First-principles data

* K₂AuInI₆ (P4/mmm), under 2 GPa: PBE+D3(BJ) (remark: doubtful) near-Fermi-level density of states (DOS, window half-width ≈ 0.2 eV) 0.106 states/eV per atom
* CuIn₂SnO₆ (P-6m2): DFT (PBEsol) mean atomic volume 12.5 A^3/atom